Computed values

## cleavage of the Ge–Ge bond in Ge(GeH₃)(OH)₂-GeH₃ (Ge cluster model) by HF in aqueous solution, 1 additional explicit water molecule(s), etchant 1 mol/L, direct mechanism without adduct
PBE0-D3(BJ)/SMD//B3LYP-D4 results
remark: this method missed its lab check; ωB97M-V's barriers for Ge and SiGe are far above those from measured etch rates
ΔG‡ at 25 °C (maximum rise in G from the reactants or any prior minimum): 177.3 kJ/mol
log10 of the reaction rate per bond in 1/s from the Eyring equation at 25 °C with 1 M etchant: -18.3